First-principles data

Crystal & Symmetry & Case & Functional & Remark & M_tot per cell [μB] & Maximum atom-resolved spin moment [μB] \\
\hline
SrAl2S4 & Cccm & neutral Al vacancy, 28-atom cell & DFT-PBEsol & doubtful & 0.426 & 0.087 \\